DFT results

formula, space group, functional, formation energy from the elements [eV per atom]
KNaBi2S4, "C2/m, No. 12", r2SCAN meta-GGA, -0.9